{"compound": "breakup of surface-bound CH3OH into adsorbed CH3 and OH fragments on the (110) face of molybdenum already carrying 7.1 CO per square nanometer", "system": "1.12 nm² surface supercell", "method": "rev-vdW-DF2", "remark": "this method missed its lab check on clean surfaces' barriers; a lower path, on which other bonds change too, may exist", "activation energy from the adsorbed reactant [eV]": 1.25, "transition-state energy relative to the separately adsorbed products [eV]": 2.60, "coverage-induced shift of the transition-state energy from its clean-surface value, both relative to the gas phase [eV]": -0.11}
{"compound": "(001)-oriented polar orthorhombic HfO2 (space group Pca2_1) between short-circuited titanium-terminated TiN(111) electrodes", "system": "8 cation planes thick, rock-salt TiN strained to fit the film, abrupt single-domain model, polarization counted from cubic fluorite, with 1 O added for each outermost cation at its top interface", "method": "PBEsol with a finer k-mesh on r2SCAN+rVV10 geometries", "remark": "not checked against measurements", "energy asymmetry between the polar states, E(Pup) − E(P_down) [J m⁻²]": -0.44}
{"compound": "bixbyite Y2O3", "system": "O_i–O_i pair, charge -2, C1 symmetry, local vibrational mode: the highest of 4, mainly a stretch of O-O", "method": "DFT-r2SCAN", "remark": "its lab check passed, but had no case like this", "change in harmonic vibrational wavenumber when oxygen-18 replaces both oxygen-16 atoms of the defect [cm-1]": -23.3, "isotopic shift in harmonic frequency on substituting ¹⁸O for ¹⁶O at a site 1.48 Å from the defect's O [cm-1]": -26.8}
{"compound": "silicon (100) surface (2×1) whose dimers each carry one hydrogen atom and one OH group, with all the groups on the same side of the row", "system": "O atom (in a molecule with no bond to the surface; bonded to H and S; donating an H bond to O) of intact adsorbed MeSO3H, surface coverage 0.85 nm⁻²", "method": "r2SCAN+rVV10", "remark": "the surface is metastable, as it has a lower form; at best metastable, as a reacted form is lower", "O-H bond distance [Å]": 1.05, "O-S bond distance [Å]": 1.54, "H···O distance as donor D in D–H···O [Å]": 1.45, "height relative to the topmost heavy atom of the surface before adsorption [Å]": 2.1}
{"compound": "second transition state in the aqueous cleavage of the Si-H bond of SiH2(CH3)-H (a cluster model of hydrogen-rich SiC or SiCO) by F⁻", "system": "3 further explicit waters, etchant at 1 mol/L, associative path; at this point: Si-H breaks and H transfer", "method": "ωB97M-V/SMD//B3LYP-D4", "bond order (Wiberg) of the Si–H linkage to the departing fragment": 0.25, "IAO net charge q(Si) of the central atom [e]": 1.16, "net atomic charge of the leaving H from IAO population analysis [e]": -0.27}
{"compound": "interstitial H near the interface of SiO2 on 4H-SiC(1-100)", "system": "1.8 Å into the amorphous SiO2 from interface 2, bonded to 1 O at charge +1, bonded to 1 O at charge -1", "method": "DFT-HSE06", "remark": "one site in one model; involves a charge that breaks a bond of the interface's own; the H stays a proton, with its electrons on the stack's own atoms; this method missed its lab check", "0/-1 CTL referenced to the VBM of amorphous SiO2 [eV]": 3.95, "EC − Et (0/-1, a-SiO2) [eV]": 3.52}
{"compound": "RhSi", "space_group": "Pnma, orthorhombic", "system": "point defect Br_i, Br on the Si site with the host atom pushed off it, p(HBr) = p(H2) = 1 bar, assuming no compound formation", "method": "r2SCAN+rVV10 on rescaled r2SCAN geometries", "remark": "not checked against measurements; the lowest interstitial has a host atom off its site, which may take a high barrier to reach; the small cell strains the interstitial, raising its energy", "log₁₀ solubility of Br (Br/host atomic ratio) at 100 °C": -86.7, "log₁₀ solubility of Br (Br/host atomic ratio) at 400 °C": -50.3, "log₁₀ solubility of Br (Br/host atomic ratio) at 800 °C": -33.3}
{"compound": "aniline adsorbed on α-cristobalite SiO2(101) with 4.9 Si-H per nm²", "system": "non-dissociative adsorption, θ = 0.61 nm⁻²", "method": "r2SCAN+rVV10", "surface distortion energy [eV]": 0.03, "deformation energy of the adsorbate [eV]": 0.00, "interaction energy between the deformed adsorbate and the deformed surface [eV]": -0.48, "nonlocal dispersion contribution to the adsorption energy [eV]": -0.28}
{"compound": "Ge(100)-p(2×2) with tilted dimers and no adsorbates", "system": "reaction GaMe3 → GaMe2* + Me* (dissociative adsorption), surface cell area 1.28 nm²", "method": "r2SCAN+rVV10", "new Ga-Ge bond length in the product [Å]": 2.43, "new C-Ge bond length in the product [Å]": 1.97}
{"compound": "a shorted capacitor of polar (Pca21) Hf0.5Zr0.5O2 (001) between Ti-ended TiN(111) electrodes", "system": "8 cation planes thick, ordered alloy, rock-salt TiN strained to fit the film, abrupt single-domain model, polarization counted from cubic fluorite, with Nb in place of the metal of the electrode's first plane at its top interface", "method": "RPBE on r2SCAN+rVV10 geometries", "remark": "not checked against measurements; such voltages were far off in lab checks, mostly with the wrong sign", "built-in voltage Vbi (top minus bottom electron barrier, D = 0) [V]": 0.65}
{"compound": "amorphous HfO2 film with Ti3AlC(001) top and bottom electrodes", "system": "Al atom (bonded to 1 N at 1.84 Å and 7 Ti at 2.79 to 3.17 Å; bonded to the added N; in the electrode's outer plane) at N on O's site (1.6 Å into the amorphous HfO2 from the electrode's outer plane) in a stack", "method": "PBEsol ΔSCF on r2SCAN geometries", "remark": "atoms' shifts narrowly missed their lab check; one small model of the interface; the stack's own moments are left out", "Fermi-level-referenced Al 2p binding energy (calibrated with one measured line) [eV]": 72.73}
{"compound": "Ti", "space_group": "P63/mmc, hexagonal", "system": "Ca impurity", "method": "RPBE on r2SCAN geometries", "remark": "the same calculation in r2SCAN missed its lab check on differences between solutes; this route is in doubt", "activation energy for vacancy-mediated diffusion at equilibrium, referenced to the most stable site [eV]": 2.35}